Simulation summary

Within DFT (PBE), a (11-20) slab of Al1 As3 In2 [P3m1] (slab thickness = 4.2 Å) is found to have a calculated minimum direct band gap of 1.803 eV.
A neutral Hf-on-Cu antisite in MoSi2-type Hf2Cu [I4/mmm] (27-atom cell, Hf-rich) was studied in MACE-MPA-0 (machine-learned potential), where its formation enthalpy equals 1.21 eV.